DFT results

Q: What does r2SCAN give for Ni2Rh2AsP in P4mm?
A: The Im ε_inter at ħω = 3 eV is 20 and the Im ε_inter at ħω = 5 eV is 8.1.